Calculated properties

Within r²SCAN, Ga2HfTaN5 (Pca21) is found to have a ρ of 8.59 g/cm3, an energy relative to the most stable decomposition products of 93 meV/atom and a cohesive energy of 5.94 eV atom⁻¹.